First-principles data

[r2SCAN+rVV10] BaTeF6 in No. 166: formation enthalpy = -3.0 eV atom⁻¹
[hybrid DFT (HSE06)] KBSe3 in Cc: calculated E_gap = 2.3 eV
[GW (G0W0 from r2SCAN)] Li7N2F in P-3m1, start: r²SCAN: calculated E_gap = 3.4 eV
[DFT (r2SCAN)] SrSn2As2 in P-3m1: D_calc = 5.27 g/cm³, E_compound − E_competing phases = 38 meV/atom, cohesive energy per atom = 3.41 eV atom⁻¹